guanajuatite (bismuth(III) selenide), electron transport by HSE06 with spin–orbit coupling → highest power factor over relaxation time (300 K) 6.9 ×10¹⁰ W/(m K² s), highest power factor over relaxation time (600 K) 13 ×10¹⁰ W/(m K² s), highest power factor over relaxation time (900 K) 19 ×10¹⁰ W/(m K² s)